Computed values

r2SCAN+rVV10 with HSE06 band edges gives CoF₂(110) contacted by Au(100) (remark: this method failed a lab check: a barrier's change between two metals on one substrate) an electron barrier of 2.70 eV and a hole barrier of 2.26 eV.
r2SCAN with HSE06 band edges predicts that Si(111) contacted by NiSi has an electron barrier of 0.597 eV and a hole barrier of 0.522 eV. As measured, NiSi on Si has a Schottky barrier for electrons of 0.66 eV (n-type Si) and a Schottky barrier for holes of 0.45 eV (p-type).